Simulation summary

ScZnAsS (R3m, No. 160) by HSE06+D3 -> ΔE$_{f}$ -1.25 eV per atom
barium dititanate (BaTi$_{2}$O$_{5}$) (C2, No. 5) by DFT-PBEsol -> compression modulus 130 GPa
MnGa$_{3}$Al$_{4}$O$_{12}$ (P-1, No. 2) by r²SCAN+U -> ρ$_{calc}$ 5.12 g/cm3, decomposition energy ΔE$_{d}$ (compound minus competing phases) 32 meV per atom
Ca$_{3}$AsTe (I4/mmm, No. 139) by DFT (r2SCAN) -> compression modulus 40 GPa
CuTaSe$_{2}$ (P6$_{3}$mc, No. 186) by r²SCAN+rVV10 -> ΔE$_{f}$ -0.60 eV per atom
Li16Zn8Al16Se39 (P1) by r²SCAN+rVV10 -> net spin moment 0.00 μ_B/atom
CaCo$_{3}$As$_{8}$O$_{16}$ (P2, No. 3) by r²SCAN+U -> maximum on-site magnetic moment 2.61 μ_B, magnetization 0.08 T, min(E$_{non}$-FM) − E$_{FM}$ -3 meV per magnetic atom
3R-molybdenum ditelluride (R3m, No. 160) by r²SCAN+rVV10 -> ρ$_{calc}$ 7.53 g/cm3, decomposition energy ΔE$_{d}$ (compound minus competing phases) -75 meV per atom, cohesive energy E$_{c}$ 3.97 eV per atom [experimental value: MoTe2 (P63/mmc): cohesive energy 4.05 eV per atom (heats of formation); MoTe2 (hexagonal, P63/mmc): density 7.7 g/cm³ (298 K)]
AgOs$_{2}$S$_{2}$Cl (I4/mmm, No. 139) by DFT (r2SCAN) -> ΔE$_{f}$ -0.17 eV per atom
beryllium telluride (BeTe) (Pnma, No. 62) by HSE06+D3 -> theoretical lowest direct bandgap 2.61 eV, theoretical band gap including spin-orbit coupling 2.23 eV, ρ$_{calc}$ 5.20 g/cm3, decomposition energy ΔE$_{d}$ (compound minus competing phases) 91 meV per atom [experimental value: BeTe (F-43m): smallest direct gap 4.2 eV, band gap 2.8 eV (indirect); BeTe (zincblende, F-43m): density 5.09 g/cm³ (calculated density)]
InTaN2 (P63/mmc) by DFT (r2SCAN) -> ΔE$_{f}$ -0.46 eV per atom
SrAl$_{2}$ThO$_{6}$ (Cmcm, No. 63) by DFT (r2SCAN) -> high-frequency dielectric constant ε$_{∞}$ (r2SCAN) 4.08
Cu$_{3}$Ag (P4/nmm, No. 129) by DFT (r2SCAN) -> ρ$_{calc}$ 9.59 g/cm3, decomposition energy ΔE$_{d}$ (compound minus competing phases) 57 meV per atom, cohesive energy E$_{c}$ 3.58 eV per atom, density of states at the Fermi level 0.29 per eV per atom
W$_{2}$Os (P4$_{2}$/mnm, No. 136) by DFT (r2SCAN) -> ΔE$_{f}$ 0.01 eV per atom
tetragonal scheelite BiVO4 (I41/a), Si on V's site by the study of a defect (r²SCAN, against HSE06's band edges, with one trapped carrier's self-interaction removed) -> ΔE$_{f}$ of the defect at midgap under optimal growth conditions for its formation 0.49 eV
In$_{20}$Sn$_{3}$N$_{24}$ (P31m, No. 157) by hybrid DFT (HSE06) -> theoretical lowest direct bandgap 0.45 eV